First-principles data

Q: What does r2SCAN meta-GGA give for the Mn-Cu-Al compound MnCu14Al (P4/mmm)?
A: The B_0 is 153 GPa.

Task: estimate the PET-MAD-S 1.6 (machine-learned potential) result for Ca3In4Al2 (C2/m).
Answer: B_0 40 GPa

Q: What does SevenNet-0 (machine-learned potential) give for Sr6CTeCl6 (P4/mmm)?
A: The B_0 is 37 GPa.

Q: What does PET-OMat-S (machine-learned potential) give for rubidium barium lead telluride (Rb2BaPb2Te4) (C2/m)?
A: The B_0 is 13 GPa.